When the band of the bend of MoH bonded to three Cl and O (one mode per cell) at the reacting site after the step O-MoCl4* + SiH4 → O-MoHCl3* + SiH3Cl (earlier: MoCl5 binds at O-H and loses Cl as HCl) on hydroxylated α-cristobalite SiO<sub>2</sub>(101) (single silanols, 4.9 OH/nm²) (1.6 nm² surface cell) is calculated with r2SCAN+rVV10 (remark: not checked against measurements; noisy force constants; the product may have lower forms), the infrared intensity per cell for polarization perpendicular to the surface is 0.3 km/mol. We ran rev-vdW-DF2 on Al(CH<sub>3</sub>CH(CH<sub>2</sub>)CH<sub>3</sub>)2F/NiAl(100) (Al-terminated) (remark: this method missed its lab check on binding energies; some starts fell apart, so it may be short-lived) and found that its harmonic Gibbs free energy of adsorption at 10 Pa and 200 °C is -1.00 eV, its harmonic Gibbs free energy of adsorption at 10 Pa and 300 °C is -0.70 eV and its harmonic Gibbs free energy of adsorption at 10 Pa and 400 °C is -0.41 eV. When polar orthorhombic (Pca21) HfO2 with La on 6.25% of the cation sites and H on 3.12% of the anion sites (stress-free, one quasi-random Hf30La2O62H2 cell) is calculated with HSE06 (remark: not checked against measurements), the one third of the trace of the optical dielectric tensor is 4.42. When the etch step ClF3(g) → ClF2 (on 1 In and 1 O) + F (on 2 In) (ClF3 breaking its Cl-F bond) on adsorbate-free bixbyite In<sub>2</sub>O<sub>3</sub>(111) (cell area 1.78 nm²) is calculated with HSE06-D3(BJ)//r2SCAN+rVV10, the computed HOMO–LUMO gap of the thin slab before the step, including surface states is 2.35 eV, the E<sub>HOMO</sub> − E<sub>vac</sub> of the slab before reaction is -7.22 eV, the vacuum-aligned LUMO level of the starting slab is -4.87 eV, the computed energy gap E<sub>g</sub> of the thin slab with its surface states at the transition state is 2.38 eV and the computed bandgap of the thin slab with surface states in the adsorbed-product configuration is 2.37 eV. We ran ωB97M-V//ωB97X-D3(BJ) on the gas-phase ligand exchange Ti(CH3)Cl3 + SiH2I2 → Ti(CH3)Cl2I + SiH2ClI (remark: not checked against measurements) and found that its Δ<sub>r</sub>H(298 K) is 1.8 kJ mol⁻¹, its Δ<sub>r</sub>G(100 °C, 1 bar) is -3.2 kJ mol⁻¹, its Δ<sub>r</sub>G(200 °C, 1 bar) is -4.5 kJ mol⁻¹, its Δ<sub>r</sub>G(300 °C, 1 bar) is -5.7 kJ mol⁻¹ and its Δ<sub>r</sub>G(400 °C, 1 bar) is -6.9 kJ mol⁻¹. We ran r2SCAN on an O atom (bonded to 2 In and 1 Ga; 2.89 Å from the defect) at an O vacancy holding one H (charge -1; as H on metal; the missing O was bonded to 1 In and 2 Ga; nearest metals Ga at 1.8 Å, In at 2.4 Å, Ga at 2.8 Å, In at 3.4 Å and Ga at 3.5 Å) in amorphous In-Ga-Zn oxide (In:Ga:Zn = 3:2:1) (remark: such values missed their lab check; a learned potential made the glass; it may ionize in a larger cell; metals trap two of the electrons, and in HSE06 such forms are almost never as stable as charge +1) and found that its C_Q (e²qQ/h) of ¹⁷O is 5.78 MHz and its quadrupole asymmetry parameter η is 0.17. When the point defect N<sub>i</sub> in Os (osmium) [P6<sub>3</sub>/mmc] (NH<sub>3</sub> and H<sub>2</sub> partial pressures of 1 bar each, compound formation neglected) is calculated with PBEsol on rescaled r2SCAN geometries (remark: the same calculation in r2SCAN missed its lab check on heats of solution), the common logarithm of the equilibrium N-to-host atom ratio in solid solution at 100 °C is -52.9, the common logarithm of the equilibrium N-to-host atom ratio in solid solution at 400 °C is -28.8 and the common logarithm of the equilibrium N-to-host atom ratio in solid solution at 800 °C is -17.5. We ran rev-vdW-DF2 on CH<sub>3</sub>O* on Ir(111) with C5H5 preadsorbed at 1.9 nm⁻² (supercell area of 1.61 nm²) (remark: this method missed its lab check on clean surfaces; the layer has a lower arrangement that the search missed) and found that its ΔE<sub>form</sub> with CH<sub>4</sub>, H<sub>2</sub>O and H<sub>2</sub> gases as the energy reference is 1.08 eV. When adsorption of SiHCl<sub>3</sub> on fluorinated anatase TiO<sub>2</sub>(101) bearing 5.2 terminal and 5.2 bridging F per nm² (undissociated, 0.86 molecules/nm²) is calculated with r2SCAN+rVV10 (remark: not checked against measurements), the E<sub>ads</sub> (negative for stable adsorption) is -0.35 eV. When the Si<sub>Y</sub>-Ca<sub>Y</sub> associate in cubic yttria (charge -1, spin 1/2, on the Y site with 6 O at a mean 2.28 Å and the Y site with 6 O at a mean 2.28 Å, about C1 symmetry, nucleus: O with 4 Y at 2.22 to 2.37 Å, 2.37 Å from the atom with the most spin) is calculated with HSE06 (remark: this charge is never the stable one), the integrated p spin density inside the atomic PAW sphere is 0.012 electrons. We ran LAK on r2SCAN geometries on an O atom (bonded to 1 In, 1 Ga and 1 Zn at 1.81 to 2.17 Å) in amorphous InGaZnO_x (In/Ga/Zn molar ratio 1/1/4) (quenched structure 5, no defects) (remark: such values missed their lab check; a learned potential made the glass) and found that its C_Q (e²qQ/h) of ¹⁷O is 4.37 MHz. We ran r2SCAN on a Ga atom (bonded to 4 O; 3.16 Å from the defect) at an O vacancy holding one H (charge +1; as H on metal; the missing O was bonded to 1 In and 2 Zn; nearest metals Zn at 1.9 Å, Zn at 1.9 Å, In at 2.8 Å, Ga at 3.2 Å and Ga at 3.4 Å) in amorphous InGaZnO_x (In/Ga/Zn molar ratio 1/1/2) (remark: not checked against measurements; a learned potential made the glass; without the cell's charged background, about 0.2 eV higher per unit of positive charge; with the core hole its sign may differ) and found that its Ga 1s BE shift (initial state only) vs. mean Ga BE of the defect-free film is 0.30 eV and its change in the atom's initial-state Ga 1s binding energy on introducing the defect is 0.30 eV. When randomly placed interstitial C atoms in Al3Zr [I4/mmm] (D023 structure, 5.8 per 100 lattice sites) is calculated with PBEsol, the typical C–C nearest-neighbor distance is 4.06 angstrom, the typical separation of C from its nearest Zr neighbour is 2.19 angstrom, the typical separation of C from its nearest Al neighbour is 2.00 angstrom, the typical Zr–Zr nearest-neighbor distance is 3.99 angstrom, the typical separation of Zr from its nearest Al neighbour is 2.82 angstrom and the typical Al–Al nearest-neighbor distance is 2.80 angstrom. We ran B2GP-PLYP-D3(BJ)//ωB97X-D3(BJ) on the gas-phase dissociation Pt(CO)2(NCMe) → Pt(CO)2 + MeCN (NCMe: acetonitrile) (remark: not checked against measurements) and found that its BDE at 0 K is 0.45 eV. We ran LAK ΔSCF on r2SCAN geometries on an O atom (neighbours Zn at 1.90 Å (which has 3 O), Zn at 1.97 Å (4 O), Zn at 2.04 Å (5 O), In at 2.48 Å (5 O); 2.96 Å from the defect) at interstitial H (charge -1; as H on metal; nearest metals Zn at 1.7 Å, In at 1.9 Å, Zn at 2.2 Å, Zn at 3.3 Å and Zn at 3.3 Å) in amorphous InGaZnO_x (In/Ga/Zn molar ratio 5/1/6) (remark: not checked against measurements; a learned potential made the glass; usually not the lowest form at this charge; without the cell's charged background, about 0.2 eV higher per unit of positive charge) and found that its O 1s core-level shift (CLS) from the mean O binding energy in the pristine film is -0.23 eV. When an O dangling bond (backed by one Ge) (charge -1; 5.1 Å into the amorphous GeO2 from the interface; nearest its centre are O at 0.0 Å, Ge at 1.7 Å and O at 2.9 Å) in a stack of GeO<sub>2</sub>/Ge(001) is calculated with PBEsol on HSE06 geometries (remark: atoms' shifts narrowly missed their lab check; one small model of the interface), the defect-induced initial-state O 1s CLS of a single atom at 3.4 Å from the centre of the defect is -0.46 eV, the defect-induced initial-state O 1s CLS of a single atom at 3.5 Å from the centre of the defect is -0.46 eV, the change in Ge 2p binding energy on introducing the defect (initial-state model, 2-atom average at 3.5 Å from the defect centre) is -0.43 eV, the initial-state contribution to the defect-induced O 1s binding-energy shift ΔE<sub>B</sub> of an individual atom 3.7 Å from the defect center (algebraically lower of 2 distinct shifts at that distance) is -0.51 eV, the average initial-state O 1s BE shift due to the defect for the 2 atoms in the higher-valued of 2 groups 3.7 Å from its center is -0.39 eV and the defect-induced initial-state Ge 2p CLS of a single atom at 3.8 Å from the centre of the defect is -0.44 eV. We ran rev-vdW-DF2 on an ordered monolayer of the thiol C11H24S (R-SH → RS* + ½ H2, R = undecyl) on bare Ni(111) (4.81 molecules per nm², 1 per cell) (remark: this kind of calculation missed its lab check) and found that its d<sub>SAM</sub> (top uncoated-surface atom to top adsorbate atom, excl. H) is 13.6 angstrom. When the reaction YI2* + F* + HI(g) → YI3* + HF(g) at a top Y atom (originally bonded to 8 F) on YF3(010) (1.66 nm² cell) is calculated with ωB97M-V//r2SCAN+rVV10 (remark: not checked against measurements), the reaction energy of the ligand uptake step is 0.17 eV. We ran r2SCAN+rVV10 on rev-vdW-DF2 geometries on an ordered monolayer of the carboxylic acid C11H5F17O2 (R-COOH → RCOO* + H*, R = 1H,1H,2H,2H-perfluorodecyl, H* on a surface anion) on bare (100)-oriented MgO surface (grafting density 2.84 molecules/nm², 1 per simulation cell) (remark: not checked against measurements) and found that its ΔE<sub>rxn</sub> per molecule (vs uncoated surface + gas, negative if favourable) is -2.33 eV. When a single Co adatom at a close-packed step on vicinal Pt(100) is calculated with transition-state theory on r2SCAN+rVV10 (remark: this method missed its lab check on barriers), the Γ<sub>hop</sub> per path for step descent at 25 °C is 2e-06 s⁻¹, the Γ<sub>hop</sub> per path for step descent at 100 °C is 0.0097 s⁻¹, the Γ<sub>hop</sub> per path for step descent at 250 °C is 160 s⁻¹ and the Γ<sub>hop</sub> per path for step descent at 400 °C is 35000 s⁻¹. When the ZrSi<sub>2</sub>(021) slab with one H atom substituted at the Zr site 1.1 Å below its Si-terminated surface (axes c < a < b, H sits at the side of the vacancy, whose formation is included) is calculated with rev-vdW-DF2 (remark: metastable, as the impurity lies lower away from the site), the Δz of H from the topmost clean-surface atoms (positive outward) is -1.17 angstrom, the off-center displacement of H is 1.81 angstrom, the closest hydrogen–silicon contact distance is 1.60 angstrom, the QTAIM charge of H is -0.56 e and the maximum host-atom displacement Δr<sub>max</sub> is 0.21 angstrom. We ran r2SCAN with HSE06 band edges on Ce on Li's site in ferroelectric LiTaO3 [R3c] (remark: not checked against measurements) and found that its ZPL energy for hole capture by the +2 charge state is 3.12 eV, its relaxation energy for hole capture in charge state +2 is 0.85 eV, its mean phonon energy ħω for hole capture at q = +2 is 68 meV, its lower limit on the Huang–Rhys factor for hole capture by a center of charge +2 is 12.5, its classical hole capture barrier (q = +2) is 1.52 eV and its emission linewidth at 300 K for hole capture by the +2 charge state is 0.61 eV. When the bond scission of adsorbed CH<sub>3</sub>CH<sub>2</sub>I that gives CH<sub>3</sub>CHI* and H* on cobalt (0001) is calculated with harmonic transition-state theory on RPBE//rev-vdW-DF2 (remark: the path may rise further; only an estimate, as no saddle converged; a reactant or product has no intact minimum; further bonds break past the saddle), the log10 of the forward rate constant in s⁻¹ at 200 °C is 11.5, the log10 of the forward rate constant in s⁻¹ at 300 °C is 11.6, the log10 of the forward rate constant in s⁻¹ at 400 °C is 11.7 and the log10 of the reaction probability per incident gas molecule at 300 °C is -3.6. We ran r2SCAN ΔSCF on r2SCAN+rVV10 geometries on a surface Ti atom (bonded to 5 N, and to Cl of the adsorbate; level with the adsorbate-free surface's top heavy atom; one of 3 alike) beside intact adsorbed MoOCl4 on TiN(100) (clean surface) (at a coverage of 0.86/nm²) (remark: its lab check passed, but had no case like this; partly dissociated, with a bond stretched by over 18%; may be in another magnetic state; may include a change of magnetic state) and found that its Ti 2p3/2 chemical shift referenced to the substrate's own Ti 2p3/2 line is -0.74 eV and its Ti 2p3/2 final-state shift vs. the substrate line is -1.11 eV. We ran HSE06 on r2SCAN geometries on an In atom (with a share of the trapped electrons; neighbours O at 2.12, 2.22, 2.27 and 2.33 Å; nearest metal In at 2.86 Å; 1.78 Å from the defect) at an O vacancy holding one H (charge -1; as H on metal; the missing O was bonded to 2 In and 1 Zn; nearest metals In at 1.8 Å, In at 1.9 Å, Zn at 2.2 Å, Ga at 3.3 Å and Zn at 3.5 Å) in amorphous phase of InGaZnO<sub>4</sub> (3 K/ps quench) (remark: such values missed their lab check, which had only other elements; a learned potential made the glass; it may ionize in a larger cell; metals trap two of the electrons, and in HSE06 such forms are almost never as stable as charge +1) and found that its ¹¹⁵In nuclear quadrupole coupling constant (C_Q) is -215 MHz and its quadrupole asymmetry parameter η is 0.61. When the product complex of the gas-phase protonolysis V(N(CH<sub>3</sub>)<sub>2</sub>)4 + CH<sub>3</sub>OH → V(N(CH<sub>3</sub>)<sub>2</sub>)3(CH<sub>3</sub>O) + HN(CH<sub>3</sub>)<sub>2</sub> (doublet state) is calculated with ωB97M-V//ωB97X-D3(BJ) (remark: not checked against measurements), the enthalpy change from the free reactants at 298 K is -59.0 kJ mol⁻¹. When an N dangling bond (backed by two Si) with O in place of the N (charge 0; 3.6 Å into the amorphous Si4O5N2 from the interface; nearest its centre are O at 0.0 Å, Si at 1.6 Å and Si at 1.6 Å) in a stack of Si4O5N2 on Si(001) is calculated with PBEsol on HSE06 geometries (remark: atoms' shifts narrowly missed their lab check; one small model of the interface), the defect-induced initial-state O 1s CLS of a single atom at 3.6 Å from the centre of the defect is 0.04 eV and the defect-induced initial-state Si 2p CLS of a single atom at 3.7 Å from the centre of the defect is 0.03 eV. When indium-doped ZrO<sub>2</sub> in the polar Pca2_1 phase, In on 6.25% of cation sites with compensating V_O on 1.56% of O sites (-2% biaxially strained (111) film, disorder represented by a single Zr<sub>30</sub>In<sub>2</sub>O<sub>63</sub> SQS, concerted polarization flip via Pbcm as the oxygens pass between cations from one side of their plane to the other) is calculated with PBEsol (remark: the same calculation in r2SCAN+rVV10 missed its lab check; real films switch at far lower fields), the forward intrinsic coercive field (maximum-slope estimate from the switching path) is 17.2 MV/cm and the homogeneous-switching coercive field from the path's steepest slope, backward is 14.2 MV/cm. We ran rev-vdW-DF2 on the reaction vtms* → Si(CH3)3* + CH2CH* on Al/Cu-terminated θ-CuAl2(101) (vtms: vinyltrimethylsilane, SiC5H12) (remark: not checked against measurements) and found that its ΔE of reaction with adsorbates at infinite separation is 0.06 eV. When wurtzite GaN with Be on 16.7% of the cation sites and Ti on 16.7% of the cation sites (stress-free, one quasi-random Ga32Be8Ti8N48 cell) is calculated with r2SCAN+rVV10, the average bond length l<sub>av</sub> of Be is 1.803 angstrom. When gaseous Zn(OH)(iPr-amd) (name: (N,N'-diisopropylacetamidinato)(hydroxo)zinc) is calculated with binary-encounter-Bethe (BEB) theory on G0W0 levels//ωB97X-D3(BJ) (remark: not checked against measurements), the electron-impact total ionization cross section (TICS) at 50 eV is 28.6 Å², the electron-impact total ionization cross section (TICS) at 70 eV is 30.8 Å², the electron-impact total ionization cross section (TICS) at 100 eV is 30.6 Å², the electron-impact total ionization cross section (TICS) at 200 eV is 25.3 Å², the electron-impact total ionization cross section (TICS) at 500 eV is 15.5 Å² and the electron-impact total ionization cross section (TICS) at 1000 eV is 9.61 Å². We ran r2SCAN with semicore states on a Zn atom (bonded to 4 O at 1.94 to 2.00 Å) in amorphous InGaZnO_x (In/Ga/Zn molar ratio 2/1/3) (quenched structure 7, no defects) (remark: such values missed their lab check; a learned potential made the glass) and found that its ⁶⁷Zn quadrupolar coupling constant C_Q is -12.9 MHz.